Calculated properties

compound; system; theory; remark; result
amorphous InGaZnO4 of low density (4.75 g/cm³); "In atom (bonded to 4 O; to 5 O without the defect; 2.49 Å from the defect) at an O vacancy (charge +2; the missing O was bonded to 2 In and 1 Ga; nearest metals In at 1.9 Å, In at 2.5 Å, Ga at 2.7 Å, Ga at 3.4 Å and In at 3.8 Å)"; DFT-r2SCAN; "such values missed their lab check, which had only other elements; a learned potential made the glass"; "QCC C_Q for In-115 -202 MHz; electric-field-gradient (EFG) asymmetry η 0.62"
amorphous oxide of In and Ga in the atomic ratio 1:2; In atom (bonded to 6 O at 2.09 to 2.41 Å), no defects, quench #2; HSE06 on r2SCAN geometries; "such values missed their lab check, which had only other elements; a learned potential made the glass; the sign means little, as η is near 1"; QCC C_Q for In-115 -165 MHz
In-Ga-Zn oxide (amorphous, 10:1:1 metal atomic ratio); "In atom (with a share of the trapped electrons; neighbours O at 2.10, 2.12, 2.20, 2.30 and 2.39 Å; nearest metal In at 3.15 Å; 2.09 Å from the defect) at an O vacancy (charge 0; the missing O was bonded to 3 In; nearest metals In at 1.7 Å, In at 2.1 Å, In at 2.1 Å, In at 3.1 Å and In at 3.6 Å)"; DFT-r2SCAN; "such values missed their lab check, which had only other elements; a learned potential made the glass; the sign means little, as η is near 1"; "QCC C_Q for In-115 -162 MHz; electric-field-gradient (EFG) asymmetry η 0.94"
amorphous oxide of In and Zn in the atomic ratio 1:3; In atom (bonded to 6 O at 2.09 to 2.58 Å), no defects, quench #1; HSE06 on r2SCAN geometries; "such values missed their lab check, which had only other elements; a learned potential made the glass"; QCC C_Q for In-115 276 MHz
In-Ga-Zn oxide (amorphous, 2:2:1 metal atomic ratio); "In atom (bonded to 6 O; 2.95 Å from the defect) at interstitial H (charge +1; as a hydroxyl; nearest metals Ga at 2.3 Å, Zn at 2.5 Å, Zn at 2.9 Å, In at 3.0 Å and In at 3.1 Å)"; DFT-r2SCAN; "such values missed their lab check, which had only other elements; a learned potential made the glass"; "QCC C_Q for In-115 178 MHz; electric-field-gradient (EFG) asymmetry η 0.28"
amorphous oxide of In and Zn in the atomic ratio 5:1; "In atom (bonded to 6 O; 3.71 Å from the defect) at an O vacancy (charge 0; the missing O was bonded to 1 In and 2 Zn; nearest metals In at 1.7 Å, Zn at 1.7 Å, Zn at 2.6 Å, In at 3.5 Å and In at 3.6 Å)"; LAK on r2SCAN geometries; "such values missed their lab check, which had only other elements; a learned potential made the glass; the sign means little, as η is near 1"; QCC C_Q for In-115 -257 MHz
In-Ga-Zn oxide (amorphous, 3:1:1 metal atomic ratio); "In atom (bonded to 6 O; to 5 O without the defect; 2.94 Å from the defect) at interstitial H (charge +1; as a hydroxyl; nearest metals In at 2.5 Å, In at 2.8 Å, In at 2.9 Å, In at 3.1 Å and In at 3.1 Å)"; LAK on r2SCAN geometries; "such values missed their lab check, which had only other elements; a learned potential made the glass"; QCC C_Q for In-115 -349 MHz
amorphous In-Ga-Zn oxide (In:Ga:Zn = 5:1:3); In atom (bonded to 5 O at 2.07 to 2.17 Å) (the higher in coupling of 2 such), defect-free, quenched sample 4; HSE06 on r2SCAN geometries; "such values missed their lab check, which had only other elements; a learned potential made the glass"; QCC C_Q for In-115 284 MHz
amorphous In-Ga-Zn oxide (In:Ga:Zn = 4:2:3); "In atom (bonded to 6 O; 3.25 Å from the defect) at interstitial H (charge +1; as a hydroxyl; nearest metals In at 2.6 Å, In at 2.7 Å, Zn at 2.9 Å, In at 3.2 Å and In at 3.3 Å)"; HSE06 on r2SCAN geometries; "such values missed their lab check, which had only other elements; a learned potential made the glass"; QCC C_Q for In-115 -103 MHz
amorphous oxide of In and Ga in the atomic ratio 1:5; "In atom (bonded to 6 O; 3.96 Å from the defect) at an O vacancy (charge +2; the missing O was bonded to 2 In and 2 Ga; nearest metals Ga at 2.0 Å, In at 2.4 Å, In at 3.0 Å, Ga at 3.1 Å and In at 3.3 Å)"; HSE06 on r2SCAN geometries; "such values missed their lab check, which had only other elements; a learned potential made the glass; includes a lasting rearrangement of the glass"; QCC C_Q for In-115 176 MHz
In-Ga-Zn oxide (amorphous, 3:1:2 metal atomic ratio); "In atom (bonded to 5 O; 2.54 Å from the defect) at an O vacancy (charge 0; the missing O was bonded to 3 In and 1 Zn; nearest metals Zn at 1.6 Å, In at 1.9 Å, In at 2.5 Å, In at 2.9 Å and In at 3.1 Å)"; LAK on r2SCAN geometries; "such values missed their lab check, which had only other elements; a learned potential made the glass; it may ionize in a larger cell"; QCC C_Q for In-115 211 MHz
amorphous In-Zn oxide (In:Zn = 1:2); In atom (bonded to 6 O at 2.14 to 2.37 Å), defect-free, quenched sample 2; DFT-r2SCAN; "such values missed their lab check, which had only other elements; a learned potential made the glass; the sign means little, as η is near 1"; "QCC C_Q for In-115 -165 MHz; electric-field-gradient (EFG) asymmetry η 0.92"
amorphous In-Ga-Zn oxide (In:Ga:Zn = 2:1:2); "In atom (bonded to 6 O; to 5 O without the defect; 3.87 Å from the defect) at interstitial H (charge -1; as H on metal; nearest metals Zn at 1.6 Å, In at 2.1 Å, Zn at 2.5 Å, Ga at 2.5 Å and Zn at 3.2 Å)"; HSE06 on r2SCAN geometries; "such values missed their lab check, which had only other elements; a learned potential made the glass; usually not the lowest form at this charge; includes a lasting rearrangement of the glass"; QCC C_Q for In-115 171 MHz
amorphous In-Ga-Zn oxide (In:Ga:Zn = 2:1:1); "In atom (bonded to 5 O; 2.59 Å from the defect) at interstitial H (charge -1; as a hydroxyl; nearest metals Ga at 2.4 Å, Zn at 2.5 Å, In at 2.6 Å, Zn at 2.7 Å and Ga at 3.1 Å)"; HSE06 on r2SCAN geometries; "such values missed their lab check, which had only other elements; a learned potential made the glass; metals trap two of the electrons, and in HSE06 such forms are almost never as stable as charge +1; includes a lasting rearrangement of the glass"; QCC C_Q for In-115 -227 MHz
In-Ga-Zn oxide (amorphous, 4:1:1 metal atomic ratio); "In atom (bonded to 6 O; 3.72 Å from the defect) at an O vacancy (charge +2; the missing O was bonded to 3 In and 1 Zn; nearest metals Zn at 2.1 Å, In at 2.4 Å, In at 2.7 Å, In at 2.8 Å and Ga at 3.2 Å)"; LAK on r2SCAN geometries; "such values missed their lab check, which had only other elements; a learned potential made the glass; includes a lasting rearrangement of the glass"; QCC C_Q for In-115 190 MHz
In-Ga-Zn oxide (amorphous, 2:1:3 metal atomic ratio); In atom (bonded to 5 O at 2.07 to 2.20 Å) (the lower in coupling of 2 such), no defects, quench #2; r2SCAN with semicore states; "such values missed their lab check, which had only other elements; a learned potential made the glass"; QCC C_Q for In-115 -86 MHz
amorphous oxide of In and Zn in the atomic ratio 1:1; "In atom (neighbours O at 2.16, 2.20, 2.22, 2.23 and 2.23 Å; H at 1.90 Å; nearest metal In at 3.19 Å; 1.9 Å from the defect) at an O vacancy holding two H (charge 0; as two H on metals; the missing O was bonded to 4 In; nearest metals In at 2.1 Å, In at 2.1 Å, In at 2.3 Å, In at 2.5 Å and In at 3.5 Å)"; HSE06 on r2SCAN geometries; "such values missed their lab check, which had only other elements; a learned potential made the glass; includes a lasting rearrangement of the glass"; "QCC C_Q for In-115 108 MHz; electric-field-gradient (EFG) asymmetry η 0.38"
In-Ga-Zn oxide (amorphous, 5:1:6 metal atomic ratio); In atom (bonded to 6 O at 2.15 to 2.32 Å), no defects, quench #1; LAK on r2SCAN geometries; "such values missed their lab check, which had only other elements; a learned potential made the glass"; QCC C_Q for In-115 106 MHz
amorphous In-Zn oxide (In:Zn = 2:1); "In atom (bonded to 6 O; 3.20 Å from the defect) at an O vacancy (charge +2; the missing O was bonded to 3 In; nearest metals In at 2.2 Å, In at 2.4 Å, In at 2.6 Å, In at 3.2 Å and Zn at 3.3 Å)"; DFT-r2SCAN; "such values missed their lab check, which had only other elements; a learned potential made the glass"; "QCC C_Q for In-115 -139 MHz; electric-field-gradient (EFG) asymmetry η 0.52"
amorphous oxide of In and Ga in the atomic ratio 3:1; In atom (bonded to 6 O at 2.07 to 2.52 Å), no defects, quench #2; r2SCAN with semicore states; "such values missed their lab check, which had only other elements; a learned potential made the glass; the sign means little, as η is near 1"; QCC C_Q for In-115 305 MHz
amorphous oxide of In and Ga in the atomic ratio 2:1; In atom (bonded to 4 O at 2.03 to 2.13 Å), no defects, quench #2; HSE06 on r2SCAN geometries; "such values missed their lab check, which had only other elements; a learned potential made the glass"; QCC C_Q for In-115 -211 MHz
amorphous oxide of In and Ga in the atomic ratio 1:1; In atom (bonded to 5 O at 2.02 to 2.42 Å), no defects, quench #1; r2SCAN with semicore states; "such values missed their lab check, which had only other elements; a learned potential made the glass"; QCC C_Q for In-115 335 MHz
amorphous In-Ga-Zn oxide (In:Ga:Zn = 2:3:1); "In atom (bonded to 5 O; 3.70 Å from the defect) at interstitial H (charge +1; as a hydroxyl; nearest metals Ga at 2.4 Å, Ga at 2.5 Å, Ga at 2.8 Å, Ga at 2.8 Å and In at 3.2 Å)"; DFT-r2SCAN; "such values missed their lab check, which had only other elements; a learned potential made the glass"; "QCC C_Q for In-115 -105 MHz; electric-field-gradient (EFG) asymmetry η 0.69"
In-Ga-Zn oxide (amorphous, 1:1:4 metal atomic ratio); "In atom (bonded to 5 O; to 6 O without the defect; 3.77 Å from the defect) at interstitial H (charge -1; as H on metal; nearest metals Zn at 1.6 Å, Zn at 1.7 Å, Zn at 2.9 Å, Ga at 3.2 Å and In at 3.5 Å)"; LAK on r2SCAN geometries; "such values missed their lab check, which had only other elements; a learned potential made the glass; usually not the lowest form at this charge; includes a lasting rearrangement of the glass"; QCC C_Q for In-115 -210 MHz
amorphous oxide of In and Zn in the atomic ratio 1:5; "In atom (bonded to 5 O; 2.80 Å from the defect) at interstitial H (charge -1; as a hydroxyl; nearest metals Zn at 2.3 Å, Zn at 2.4 Å, Zn at 2.4 Å, Zn at 2.5 Å and In at 2.8 Å)"; LAK on r2SCAN geometries; "such values missed their lab check, which had only other elements; a learned potential made the glass; it may ionize in a larger cell; metals trap two of the electrons, and in HSE06 such forms are almost never as stable as charge +1"; QCC C_Q for In-115 107 MHz